DFT results

rev-vdW-DF2 with spin-orbit coupling run on 5-layer stack of WS2 in AbA BaB CbC BcB CbC stacking, registry given bottom first, anions in caps (remark: not checked against measurements) finished: vacuum-aligned CBM at fractional position 0.53 along Γ→K (top-side vacuum reference) = -4.356 eV, CBM weight on layer 1 from the bottom = 4 %, CBM weight on layer 2 from the bottom = 22 %, CBM weight on layer 3 from the bottom = 45 %, CBM weight on layer 4 from the bottom = 18 %, CBM weight on layer 5 from the bottom = 12 %
r2SCAN ΔSCF on r2SCAN+rVV10 geometries run on clean Mo(110), Al atom (bonded to 4 Mo of the surface) of the adsorbed product of the step AlMe* → Al* + Me* (earlier: AlMe3 monomer dissociates at its bond to Me, then the fragment gives Me to the face), at a coverage of 0.89/nm² (remark: its lab check passed, but had no case like this; its calibration, in a metal, may not carry over; the product may have lower forms) finished: Al 2p3/2 binding energy (referenced to the Fermi level, calibrated to one measured line) = 71.71 eV
HSE06 on r2SCAN+rVV10 geometries run on Ca2ZrO4 (Pbca) finished: computed energy band gap = 5.60 eV
HSE06 hybrid DFT run on wurtzite AlN with Zn on 12.5% of the cation sites and Si on 12.5% of the cation sites, stress-free, one quasi-random Al36Zn6Si6N48 cell finished: v_L along c at constant D = 10.41 km/s
DD-PBE0 on r2SCAN geometries run on amorphous TeO2 with one added Al atom, E_F − E_VBM = E_g/2 (remark: not checked against measurements; a learned potential made the glass) finished: ground-state charge state = 3 e
r2SCAN-D4//ωB97X-D3(BJ) run on Si(CF3)Cl⁻ formation by electron attachment to gas-phase Si(CF3)Cl2 with loss of a neutral chlorine atom (remark: not checked against measurements) finished: 0 K thermochemical limit for the reaction = 1.62 eV
ωB97M-V//ωB97X-D3(BJ) run on loss of O⁻ from gaseous BOF2⁻ to give BF2 (remark: not checked against measurements) finished: dissociation energy D_0 = 7.98 eV
RPBE//rev-vdW-DF2 run on reaction Ru(C6H6)(tmm)* → Ru(cyclo[CCHCHCHCHCH])(tmm)* + H* on Ru(0001), tmm: trimethylenemethane (remark: this method puts whole depositions too far uphill) finished: reaction energy with each species adsorbed separately = -1.95 eV
B2GP-PLYP-D3(BJ)//ωB97X-D3(BJ) run on IrO2⁻ formation by electron attachment to gas-phase IrO2H with loss of a neutral hydrogen atom (remark: not checked against measurements) finished: 0 K thermochemical limit for the reaction = 0.04 eV
transition-state theory on rev-vdW-DF2//r2SCAN+rVV10 run on amorphous SiO2 with 4.1 OH/nm², reaction C6H12BO3* + H* → C6H13BO3 at a full inhibitor layer of pinacolborane (bound by HBpin + H* → BC6H12O2* + H2; 2.8 per nm²), 1.45 nm² supercell (remark: r2SCAN+rVV10 missed its lab check on layers' densities and losses; one patch of a glass that a learned potential made; the reference surface relaxed to a lower form; the slab has a lower form) finished: Arrhenius E_a,fwd at 250 °C = 1.56 eV, log10 of the forward rate constant in s⁻¹ at 250 °C = -2.6, log10 of the backward rate constant (s⁻¹) at 250 °C = 8.7, k_B T² d ln k_des/dT for the gaseous product at 250 °C = 0.53 eV, log10 of the rate coefficient for desorption of the gaseous product in s⁻¹ at 250 °C = 12.0
transition-state theory on optB88-vdW//r2SCAN+rVV10 run on non-crystalline Si3N4 with 4.3 surface NH2 and 4.3 surface NH per square nanometer, reaction N-H* + Ru(tmm)(CO)3 → N-Ru(CO)3(tmm·H)* (Ru(tmm)(CO)3 = tricarbonyl(trimethylenemethane)ruthenium) at a full inhibitor layer of butyltrihydroxysilane (bound by Si(nBu)(OH)3 + NH2* → SiC4H11O3* + NH3; 3.4 per nm²), surface cell area 1.16 nm², p = 10 Pa (remark: not checked against measurements; from a constrained structure, not a true saddle; its edge-sharing tetrahedra may be unusually reactive; one patch of a glass that a learned potential made; the final products' energy is unknown; the slab has a lower form; with estimated vibrations) finished: log10(r_net / s⁻¹) per site at 150 °C, competing reactions neglected = -45.9, log10(r_net / s⁻¹) per site at 250 °C, competing reactions neglected = -37.2, log10(r_net / s⁻¹) per site at 350 °C, competing reactions neglected = -31.3
PBEsol ΔSCF on r2SCAN+rVV10 geometries run on hydroxylated wz-ZnO(0001) (5.6 μ-OH nm⁻²), C atom (in C2H5Zn; bonded to 3 H and C) of the adsorbed product of the step O-H* + ZnEt2 → O-ZnEt* + C2H6, at a coverage of 0.92/nm² (remark: not checked against measurements; the slab has an unscreened polarization field; the product may have lower forms) finished: core-level C 1s binding-energy shift (relative to C bonded to 3 H and C in gaseous ZnEt2) = -2.23 eV
HISS run on Si4O5N2 on Si(001), Si dangling bond (backed by three Si, a model of the Pb1 centre) near the interface, 1.0 Å into the Si from interface 2, total charge +1, reaction: Si-H + H in a bond of the channel → bare Si + H2 (remark: one path at one site in one model; the H2 is bound to the site; the reactants have a lower arrangement; the same calculation in HSE06 missed its lab check) finished: forward activation energy = 0.74 eV, E_FS − E_IS = 0.17 eV
CCSD(T)//ωB97X-D3(BJ) run on ion-pair production in the gas phase (e + PtCl(CO)2 → CO⁺ + PtCl(CO)⁻ + e) (remark: not checked against measurements) finished: 0 K thermochemical limit for the reaction = 11.22 eV
B2GP-PLYP-D3(BJ)//ωB97X-D3(BJ) run on gas-phase dissociative electron attachment e⁻ + GeMe2(iPr) → GeMe(iPr)⁻ + CH3 (remark: not checked against measurements) finished: 0 K thermochemical limit for the reaction = 1.46 eV
RPBE//r2SCAN+rVV10 run on initially clean MgO(100) with 0.7 nm⁻² of O replaced, each by 2 Cl, 1.41 nm² surface cell finished: vacuum-level shift ΔE_vac from the unmodified surface, with the slab-interior potential as reference = 1.06 eV
PBE0-D3(BJ)//ωB97X-D3(BJ) run on gaseous Mn(OH), name: hydroxomanganese (remark: not checked against measurements) finished: VIE = 7.62 eV, adiabatic IP = 7.48 eV, vertical electron affinity = 0.73 eV, adiabatic electron affinity = 0.82 eV, VDE of the anion = 0.88 eV
r2SCAN+rVV10 run on a free-standing (001) film of 6 cation layers cut from non-polar orthorhombic (Pbcn) ZrO2, indexed on a 5.0 × 5.6 × 5.2 Å cell, with 2 H2O taken up on each face per 28 Å² cell (remark: not checked against measurements; the Pbcn crystal isn't quite a minimum; it may have no barrier to the lower form; only metastable) finished: surface stress σ_s parallel to the 5.03 Å side of the cell (+ tensile, − compressive) = 0.14 N/m, surface stress f_⊥ (perpendicular to the 5.03 Å cell edge, positive for tension) = 0.32 N/m, magnitude of the shear component of the surface stress along the 5.03 Å axis = 0.00 N/m
r2SCAN+rVV10 run on a 3-layer stack of H-MoTe2 in AbA BcB CaC stacking, sites lettered from the bottom, anions in capitals (remark: not checked against measurements) finished: VBM at Γ relative to the vacuum level above = -5.068 eV, proportion of the valence-band-edge state localised in layer 1 from the bottom = 13 %, proportion of the valence-band-edge state localised in layer 2 from the bottom = 58 %, proportion of the valence-band-edge state localised in layer 3 from the bottom = 29 %, CB edge position (K point) vs. top vacuum level = -3.994 eV, CBM weight on layer 1 from the bottom = 100 %
r2SCAN ΔSCF run on amorphous In-Ga-Zn oxide (In:Ga:Zn = 2:1:1), Ga atom (with a share of the trapped electrons; neighbours O at 1.84, 1.96 and 2.04 Å; nearest metal In at 2.66 Å; 1.62 Å from the defect) at an O vacancy holding one H (charge -1; as H on metal; the missing O was bonded to 3 In and 1 Zn; nearest metals Ga at 1.6 Å, In at 1.7 Å, In at 2.4 Å, Zn at 3.0 Å and In at 3.6 Å) (remark: not checked against measurements; a learned potential made the glass; metals trap two of the electrons, and in HSE06 such forms are almost never as stable as charge +1; without the cell's charged background, about 0.2 eV higher per unit of positive charge) finished: ΔBE(Ga 2p) relative to the Ga mean in the defect-free film = -0.31 eV
r2SCAN+rVV10 run on wurtzite GaN with Dy on 8.33% of the cation sites, stress-free, one quasi-random Ga44Dy4N48 cell (remark: this method missed its lab check) finished: in-plane optical dielectric constant (perpendicular to c) = 5.61, ε_zz^∞ (z ∥ c) = 5.75
rev-vdW-DF2 run on clean W(110), ordered monolayer of the carboxylic acid C3H6O2 (R-COOH → RCOO* + ½ H2, R = ethyl), areal density 3.54 nm⁻², 1-molecule supercell (remark: not checked against measurements) finished: Φ_bare = 5.06 eV
LAK on r2SCAN geometries run on amorphous InGaZnO4, O atom (neighbours Zn at 1.95 Å (which has 4 O), In at 2.18 Å (5 O), In at 2.21 Å (4 O), In at 2.26 Å (5 O); 3.16 Å from the defect) at an O vacancy (charge +1; the missing O was bonded to 2 In and 1 Zn; nearest metals In at 1.9 Å, In at 2.2 Å, Zn at 2.5 Å, Ga at 3.4 Å and Ga at 3.6 Å) (remark: not checked against measurements; a learned potential made the glass; this form is never the stable one in HSE06) finished: ¹⁷O isotropic hyperfine coupling constant = -36.5 MHz, ¹⁷O hyperfine principal value (smallest in magnitude) = -29.4 MHz, ¹⁷O hyperfine principal value (intermediate in magnitude) = -29.6 MHz, ¹⁷O hyperfine principal value (largest in magnitude) = -50.5 MHz
ωB97M-V//ωB97X-D3(BJ) run on Ga(OAc)2 → Ga(OAc) + OAc (gas phase) (remark: not checked against measurements) finished: bond dissociation energy D_0 = 2.30 eV